Simulation summary

CsMgSb (P63/mmc) by r²SCAN+rVV10 -> density 3.83 g/cm^3, cohesive energy of the solid 2.42 eV/atom
RbMnCl3 (Pnma) by r²SCAN+U+rVV10 -> density 3.22 g/cm^3, energy relative to competing phases -11 meV/atom; vs expt.: RbMnCl3 (hexagonal, hexagonal BaTiO3 type, P63/mmc): density = 3.107 g/cm³ (X-ray density)
cesium barium niobium selenide Cs₂BaNb₄Se₁₂ (Cm) by r²SCAN+rVV10 -> density 5.06 g/cm^3, cohesive energy of the solid 4.47 eV/atom, N(EF) 0.067 per eV per atom
O₆Rb₂SbTa (Fm-3m) by r2SCAN -> density 7.27 g/cm^3, energy relative to competing phases 58 meV/atom, cohesive energy of the solid 5.14 eV/atom